Computed values

G0W0 from r2SCAN, with the vacuum from r2SCAN predicts that the (110) surface of zinc-blende BeS [F-43m] has a G0W0 electron affinity of 2.98 eV and an ionisation potential of the most stable crystal face from one-shot GW of 7.87 eV.
G0W0 from r2SCAN, with the vacuum from r2SCAN predicts that the (012̄) surface plane of Tl₂Te₃O₇ [#2] (remark: about 0.4 eV less on a face of like energy) has a G0W0 electron affinity of 2.87 eV and an ionisation potential of the most stable crystal face from one-shot GW of 7.24 eV.
G0W0 from r2SCAN, with the vacuum from r2SCAN gives the (32̄1̄2) surface plane of Sr₆CaZr(BO₃)₆ [#148] (remark: about 1.8 eV less on a face of like energy) a G0W0 electron affinity of 0.52 eV and an ionisation potential of the most stable crystal face from one-shot GW of 7.93 eV.
G0W0 from r2SCAN, with the vacuum from r2SCAN predicts that the (110) surface of Ho3GaO6 [Cmc21] (remark: 4f levels left out) has a G0W0 electron affinity of 0.98 eV and an ionisation potential of the most stable crystal face from one-shot GW of 6.94 eV.